Computed values

CaYFe₂O₆ (Pmn2₁, No. 31)
functional: r2SCAN+U
total magnetic moment per atom: 0.00 Bohr magnetons per atom

CuGaCrO4 (C2221)
functional: r2SCAN+U
total magnetic moment per atom: 0.00 Bohr magnetons per atom